First-principles data

Task: estimate the DFT (r2SCAN) result for the 193Ir Mössbauer spectrum of Ge4IrPd3Sr2 (P-4m2, #115).
Answer: Mössbauer quadrupole splitting of iridium -0.50 mm/s, EFG Vzz (Ir) -3.27 ×10²¹ V/m² and EFG asymmetry (Ir) 0.00

Q: What does r²SCAN with spin–orbit coupling give for Co2NP2Sr2 (C2/m, #12)?
A: The orbital magnetic moment of cobalt with spins along the b axis is 0.041 μ_B, the orbital magnetic moment of phosphorus with spins along the b axis is 0.003 μ_B, the orbital magnetic moment of cobalt with spins along [1 0 −2] is 0.044 μ_B and the orbital magnetic moment of phosphorus with spins along [1 0 −2] is 0.002 μ_B.